{"compound": "C16H6CoN10", "space_group": "P21/c", "method": "r2SCAN+rVV10", "layer height h from lowest to highest nucleus [angstrom]": 8.17, "interlayer spacing in the crystal [angstrom]": 6.66, "nearest atom-pair distance across the interlayer gap [angstrom]": 2.46}
{"compound": "AgPd2F11", "space_group": "Ibam, #72", "method": "r2SCAN+rVV10", "layer height h from lowest to highest nucleus [angstrom]": 4.15, "interlayer spacing in the crystal [angstrom]": 5.10, "nearest atom-pair distance across the interlayer gap [angstrom]": 2.59}
{"compound": "BaSn3As3", "space_group": "R-3, #148", "method": "r2SCAN+rVV10", "layer height h from lowest to highest nucleus [angstrom]": 7.08, "strain ε of the layer when freed from the bulk [%]": 1.8, "interlayer spacing in the crystal [angstrom]": 10.16, "nearest atom-pair distance across the interlayer gap [angstrom]": 3.69}
{"compound": "CoPt3Te8", "space_group": "C2/m, #12", "method": "r2SCAN+rVV10", "layer height h from lowest to highest nucleus [angstrom]": 2.91, "strain ε of the layer when freed from the bulk [%]": -3.2, "interlayer spacing in the crystal [angstrom]": 5.33, "nearest atom-pair distance across the interlayer gap [angstrom]": 3.46}
{"compound": "Y(SH)2I", "space_group": "P21/m, #11", "method": "r2SCAN+rVV10", "layer height h from lowest to highest nucleus [angstrom]": 6.34, "interlayer spacing in the crystal [angstrom]": 7.81, "nearest atom-pair distance across the interlayer gap [angstrom]": 2.92}
{"compound": "GaSiAsSe", "space_group": "P3m1, #156", "method": "r2SCAN+rVV10", "layer height h from lowest to highest nucleus [angstrom]": 4.61, "strain ε of the layer when freed from the bulk [%]": -0.2, "interlayer spacing in the crystal [angstrom]": 7.94, "nearest atom-pair distance across the interlayer gap [angstrom]": 3.97}
{"compound": "PaHBr2", "space_group": "R3m, #160", "method": "r2SCAN+rVV10", "layer height h from lowest to highest nucleus [angstrom]": 4.10, "strain ε of the layer when freed from the bulk [%]": 0.0, "interlayer spacing in the crystal [angstrom]": 7.23, "nearest atom-pair distance across the interlayer gap [angstrom]": 3.85}
{"compound": "La2FeCo", "space_group": "R3m", "method": "r2SCAN+rVV10", "layer height h from lowest to highest nucleus [angstrom]": 3.79, "strain ε of the layer when freed from the bulk [%]": 0.7, "interlayer spacing in the crystal [angstrom]": 7.33, "nearest atom-pair distance across the interlayer gap [angstrom]": 4.17}
{"compound": "CuAsSe2", "space_group": "Cm, #8", "method": "r2SCAN+rVV10", "layer height h from lowest to highest nucleus [angstrom]": 2.79, "interlayer spacing in the crystal [angstrom]": 5.65, "nearest atom-pair distance across the interlayer gap [angstrom]": 3.59}
{"compound": "PbS", "space_group": "Cmcm, #63", "method": "r2SCAN+rVV10", "layer height h from lowest to highest nucleus [angstrom]": 2.87, "interlayer spacing in the crystal [angstrom]": 5.87, "nearest atom-pair distance across the interlayer gap [angstrom]": 3.67}
{"compound": "Na2UI6", "space_group": "R-3", "method": "r2SCAN+rVV10", "layer height h from lowest to highest nucleus [angstrom]": 3.58, "interlayer spacing in the crystal [angstrom]": 6.92, "nearest atom-pair distance across the interlayer gap [angstrom]": 4.20}
{"compound": "C4H6CdClN3O3S", "space_group": "P-1, #2", "method": "r2SCAN+rVV10", "layer height h from lowest to highest nucleus [angstrom]": 8.03, "interlayer spacing in the crystal [angstrom]": 5.43, "nearest atom-pair distance across the interlayer gap [angstrom]": 2.27}
{"compound": "Ba8RhAu2", "space_group": "C2/m", "method": "r2SCAN+rVV10", "layer height h from lowest to highest nucleus [angstrom]": 5.29, "interlayer spacing in the crystal [angstrom]": 7.84, "nearest atom-pair distance across the interlayer gap [angstrom]": 4.61}
{"compound": "KH7C3O3", "space_group": "C2/m", "method": "r2SCAN+rVV10", "layer height h from lowest to highest nucleus [angstrom]": 7.52, "interlayer spacing in the crystal [angstrom]": 8.86, "nearest atom-pair distance across the interlayer gap [angstrom]": 2.21}
{"compound": "C3H2CuN7", "space_group": "P21/c", "method": "r2SCAN+rVV10", "layer height h from lowest to highest nucleus [angstrom]": 10.96, "interlayer spacing in the crystal [angstrom]": 8.00, "nearest atom-pair distance across the interlayer gap [angstrom]": 1.74}
{"compound": "ScSAt", "space_group": "Pmmn, #59", "method": "r2SCAN+rVV10", "layer height h from lowest to highest nucleus [angstrom]": 6.43, "strain ε of the layer when freed from the bulk [%]": 0.0, "interlayer spacing in the crystal [angstrom]": 9.21, "nearest atom-pair distance across the interlayer gap [angstrom]": 4.26}
{"compound": "Ag2RuBr6", "space_group": "R-3, #148", "method": "r2SCAN+rVV10", "layer height h from lowest to highest nucleus [angstrom]": 2.90, "strain ε of the layer when freed from the bulk [%]": 0.0, "interlayer spacing in the crystal [angstrom]": 5.78, "nearest atom-pair distance across the interlayer gap [angstrom]": 3.68}
{"compound": "Ni2IrTe6", "space_group": "P-31m", "method": "r2SCAN+rVV10", "layer height h from lowest to highest nucleus [angstrom]": 2.80, "strain ε of the layer when freed from the bulk [%]": -3.5, "interlayer spacing in the crystal [angstrom]": 5.33, "nearest atom-pair distance across the interlayer gap [angstrom]": 3.48}
{"compound": "Ag2Te", "space_group": "P-3m1, #164", "method": "r2SCAN+rVV10", "layer height h from lowest to highest nucleus [angstrom]": 4.51, "strain ε of the layer when freed from the bulk [%]": -0.2, "interlayer spacing in the crystal [angstrom]": 7.40, "nearest atom-pair distance across the interlayer gap [angstrom]": 3.97}
{"compound": "Nb3TeBr3Cl4", "space_group": "P3m1, #156", "method": "r2SCAN+rVV10", "layer height h from lowest to highest nucleus [angstrom]": 3.69, "strain ε of the layer when freed from the bulk [%]": 0.2, "interlayer spacing in the crystal [angstrom]": 6.59, "nearest atom-pair distance across the interlayer gap [angstrom]": 3.57}
{"compound": "GdHBrF", "space_group": "R-3m, #166", "method": "r2SCAN+rVV10", "layer height h from lowest to highest nucleus [angstrom]": 7.42, "strain ε of the layer when freed from the bulk [%]": 0.0, "interlayer spacing in the crystal [angstrom]": 10.59, "nearest atom-pair distance across the interlayer gap [angstrom]": 3.87}
{"compound": "GeSi2H", "space_group": "P-3m1", "method": "r2SCAN+rVV10", "layer height h from lowest to highest nucleus [angstrom]": 10.16, "strain ε of the layer when freed from the bulk [%]": 0.0, "interlayer spacing in the crystal [angstrom]": 11.33, "nearest atom-pair distance across the interlayer gap [angstrom]": 2.54}